First-principles data

[r2SCAN+rVV10] Si₅₂N₅₆H₁₆ supercell representing Si-rich amorphous SiN:H with 13 at% H, reaction Si-Si + NH3 → Si-NH2 + H-Si of one molecule with one Si-Si bond, at one 2.37 Å bond picked as typical, with the attacked Si bonded to 2 N and 2 Si, and the leaving Si to 1 H, 2 N and 1 Si at angles of 100°, 114° and 119° to the bond, in the product (remark: the glass is a bond-switching model; other bonds change too): r(Si_attacked···Si_leaving) = 3.18 angstrom, distance between the attacked Si and the N of the molecule = 1.85 angstrom, separation between the incoming molecule's N and the transferred H = 2.49 angstrom, Si···H distance (leaving atom to transferred atom) = 1.50 angstrom
[r2SCAN+rVV10] amorphous SiO_x (x = 1.5) in a supercell of composition Si₄₄O₆₆, reaction Si-Si + HCl → Si-Cl + H-Si of one molecule with one Si-Si bond, post-reaction, one 2.33 Å Si–Si bond taken as typical, attacked Si bonded to 3 O and 1 Si, leaving Si to 1 O and 3 Si angled at 104°, 108°, 114° from the bond (remark: the glass is a bond-switching model): r(Si_attacked···Si_leaving) = 4.34 angstrom, distance between the attacked Si and the Cl of the molecule = 2.03 angstrom, separation between the incoming molecule's Cl and the transferred H = 4.77 angstrom, Si···H distance (leaving atom to transferred atom) = 1.50 angstrom